LAK run on La2RhSi3 in P6/mmm, r2SCAN structure finished: ballistic-limit conductance per cross-sectional area, current crossing the (0001) plane = 0.258 ×10¹⁵ S/m², ballistic-limit conductance per cross-sectional area, current crossing the (10-10) plane = 0.210 ×10¹⁵ S/m², ballistic-limit conductance per cross-sectional area, current crossing the (11-20) plane = 0.214 ×10¹⁵ S/m², ballistic-limit conductance per cross-sectional area, current crossing the (10-11) plane = 0.257 ×10¹⁵ S/m²
HSE run on δ-Ni2Al3 in P-3m1 (remark: not checked against measurements) finished: ballistic-limit conductance per cross-sectional area, current crossing the (0001) plane = 0.449 ×10¹⁵ S/m², ballistic-limit conductance per cross-sectional area, current crossing the (10-10) plane = 0.596 ×10¹⁵ S/m², ballistic-limit conductance per cross-sectional area, current crossing the (11-20) plane = 0.587 ×10¹⁵ S/m², ballistic-limit conductance per cross-sectional area, current crossing the (10-11) plane = 0.567 ×10¹⁵ S/m², ballistic conductance per area, mean over all planes = 0.555 ×10¹⁵ S/m²
RPBE run on tetragonal CaCu2Ge2 in I4/mmm (remark: not checked against measurements) finished: ballistic-limit conductance per cross-sectional area, current crossing the (001) plane = 0.697 ×10¹⁵ S/m², ballistic-limit conductance per cross-sectional area, current crossing the (100) plane = 0.519 ×10¹⁵ S/m², ballistic-limit conductance per cross-sectional area, current crossing the (110) plane = 0.520 ×10¹⁵ S/m², ballistic-limit conductance per cross-sectional area, current crossing the (101) plane = 0.554 ×10¹⁵ S/m², ballistic-limit conductance per cross-sectional area, current crossing the (111) plane = 0.535 ×10¹⁵ S/m², ballistic conductance per area, mean over all planes = 0.585 ×10¹⁵ S/m²
GGA-PBEsol run on CrB-type CaSi, r2SCAN structure, axes c < a < b finished: ballistic-limit conductance per cross-sectional area, current crossing the (001) plane = 0.356 ×10¹⁵ S/m², ballistic-limit conductance per cross-sectional area, current crossing the (100) plane = 0.268 ×10¹⁵ S/m², ballistic-limit conductance per cross-sectional area, current crossing the (010) plane = 0.192 ×10¹⁵ S/m², ballistic-limit conductance per cross-sectional area, current crossing the (110) plane = 0.270 ×10¹⁵ S/m², ballistic-limit conductance per cross-sectional area, current crossing the (101) plane = 0.329 ×10¹⁵ S/m², ballistic-limit conductance per cross-sectional area, current crossing the (011) plane = 0.341 ×10¹⁵ S/m²
HSE run on orthorhombic Hf3As2 in Pnma, r2SCAN structure, axes b < c < a finished: ballistic-limit conductance per cross-sectional area, current crossing the (001) plane = 0.237 ×10¹⁵ S/m², ballistic-limit conductance per cross-sectional area, current crossing the (100) plane = 0.208 ×10¹⁵ S/m², ballistic-limit conductance per cross-sectional area, current crossing the (010) plane = 0.211 ×10¹⁵ S/m², ballistic-limit conductance per cross-sectional area, current crossing the (110) plane = 0.212 ×10¹⁵ S/m², ballistic-limit conductance per cross-sectional area, current crossing the (101) plane = 0.222 ×10¹⁵ S/m², ballistic-limit conductance per cross-sectional area, current crossing the (011) plane = 0.219 ×10¹⁵ S/m²
HSE run on rhombohedral Pt2Te3 in R-3m, r2SCAN structure (remark: without dispersion, so weakly bound layers or chains may lie too far apart) finished: ballistic-limit conductance per cross-sectional area, current crossing the (0001) plane = 0.123 ×10¹⁵ S/m², ballistic-limit conductance per cross-sectional area, current crossing the (10-10) plane = 0.282 ×10¹⁵ S/m², ballistic-limit conductance per cross-sectional area, current crossing the (11-20) plane = 0.277 ×10¹⁵ S/m², ballistic-limit conductance per cross-sectional area, current crossing the (10-11) plane = 0.283 ×10¹⁵ S/m²
r2SCAN with spin–orbit coupling run on orthorhombic Y3AlC3 in Pmma, r2SCAN structure, axes b < a < c (remark: without dispersion, so weakly bound layers or chains may lie too far apart) finished: ballistic-limit conductance per cross-sectional area, current crossing the (001) plane = 0.193 ×10¹⁵ S/m², ballistic-limit conductance per cross-sectional area, current crossing the (100) plane = 0.312 ×10¹⁵ S/m², ballistic-limit conductance per cross-sectional area, current crossing the (010) plane = 0.325 ×10¹⁵ S/m², ballistic-limit conductance per cross-sectional area, current crossing the (110) plane = 0.360 ×10¹⁵ S/m², ballistic-limit conductance per cross-sectional area, current crossing the (101) plane = 0.294 ×10¹⁵ S/m², ballistic-limit conductance per cross-sectional area, current crossing the (011) plane = 0.315 ×10¹⁵ S/m²
LAK run on orthorhombic YPdGe in Imm2, r2SCAN structure, axes a < c < b finished: ballistic-limit conductance per cross-sectional area, current crossing the (111) plane = 0.375 ×10¹⁵ S/m²
HSE run on TaRuSi in Ima2, r2SCAN structure, axes c < a < b finished: ballistic-limit conductance per cross-sectional area, current crossing the (111) plane = 0.287 ×10¹⁵ S/m²
HSE run on LuCuSi in P63/mmc, r2SCAN structure finished: ballistic-limit conductance per cross-sectional area, current crossing the (0001) plane = 0.144 ×10¹⁵ S/m², ballistic-limit conductance per cross-sectional area, current crossing the (10-10) plane = 0.284 ×10¹⁵ S/m², ballistic-limit conductance per cross-sectional area, current crossing the (11-20) plane = 0.290 ×10¹⁵ S/m², ballistic-limit conductance per cross-sectional area, current crossing the (10-11) plane = 0.269 ×10¹⁵ S/m²
HSE run on CrB-type TaB (remark: not checked against measurements) finished: ballistic-limit conductance per cross-sectional area, current crossing the (001) plane = 0.555 ×10¹⁵ S/m², ballistic-limit conductance per cross-sectional area, current crossing the (100) plane = 0.439 ×10¹⁵ S/m², ballistic-limit conductance per cross-sectional area, current crossing the (010) plane = 0.546 ×10¹⁵ S/m², ballistic-limit conductance per cross-sectional area, current crossing the (110) plane = 0.456 ×10¹⁵ S/m², ballistic-limit conductance per cross-sectional area, current crossing the (101) plane = 0.484 ×10¹⁵ S/m², ballistic-limit conductance per cross-sectional area, current crossing the (011) plane = 0.556 ×10¹⁵ S/m²
HSE run on CrB-type SrSi in Cmcm, r2SCAN structure, axes c < a < b finished: ballistic-limit conductance per cross-sectional area, current crossing the (001) plane = 0.204 ×10¹⁵ S/m², ballistic-limit conductance per cross-sectional area, current crossing the (100) plane = 0.141 ×10¹⁵ S/m², ballistic-limit conductance per cross-sectional area, current crossing the (010) plane = 0.0921 ×10¹⁵ S/m², ballistic-limit conductance per cross-sectional area, current crossing the (110) plane = 0.139 ×10¹⁵ S/m², ballistic-limit conductance per cross-sectional area, current crossing the (101) plane = 0.184 ×10¹⁵ S/m², ballistic-limit conductance per cross-sectional area, current crossing the (011) plane = 0.196 ×10¹⁵ S/m²
r2SCAN with spin–orbit coupling run on tetragonal Pd5CdAs in P4/mmm, r2SCAN structure finished: ballistic-limit conductance per cross-sectional area, current crossing the (001) plane = 0.538 ×10¹⁵ S/m², ballistic-limit conductance per cross-sectional area, current crossing the (100) plane = 0.428 ×10¹⁵ S/m², ballistic-limit conductance per cross-sectional area, current crossing the (110) plane = 0.472 ×10¹⁵ S/m², ballistic-limit conductance per cross-sectional area, current crossing the (101) plane = 0.485 ×10¹⁵ S/m², ballistic-limit conductance per cross-sectional area, current crossing the (111) plane = 0.488 ×10¹⁵ S/m²
RPBE run on CrB-type ScSi (remark: not checked against measurements) finished: ballistic-limit conductance per cross-sectional area, current crossing the (001) plane = 0.806 ×10¹⁵ S/m², ballistic-limit conductance per cross-sectional area, current crossing the (100) plane = 0.248 ×10¹⁵ S/m², ballistic-limit conductance per cross-sectional area, current crossing the (010) plane = 0.316 ×10¹⁵ S/m², ballistic-limit conductance per cross-sectional area, current crossing the (110) plane = 0.266 ×10¹⁵ S/m², ballistic-limit conductance per cross-sectional area, current crossing the (101) plane = 0.619 ×10¹⁵ S/m², ballistic-limit conductance per cross-sectional area, current crossing the (011) plane = 0.760 ×10¹⁵ S/m²
LAK run on D0a MoNi3, with the a axis shorter than b (remark: not checked against measurements) finished: ballistic-limit conductance per cross-sectional area, current crossing the (001) plane = 0.393 ×10¹⁵ S/m², ballistic-limit conductance per cross-sectional area, current crossing the (100) plane = 0.471 ×10¹⁵ S/m², ballistic-limit conductance per cross-sectional area, current crossing the (010) plane = 1.18 ×10¹⁵ S/m², ballistic-limit conductance per cross-sectional area, current crossing the (110) plane = 0.817 ×10¹⁵ S/m², ballistic-limit conductance per cross-sectional area, current crossing the (101) plane = 0.460 ×10¹⁵ S/m², ballistic-limit conductance per cross-sectional area, current crossing the (011) plane = 0.817 ×10¹⁵ S/m²
r²SCAN run on skutterudite-type NiSb3, r2SCAN structure finished: ballistic-limit conductance per cross-sectional area, current crossing the (001) plane = 0.410 ×10¹⁵ S/m², ballistic-limit conductance per cross-sectional area, current crossing the (110) plane = 0.440 ×10¹⁵ S/m², ballistic-limit conductance per cross-sectional area, current crossing the (111) plane = 0.450 ×10¹⁵ S/m²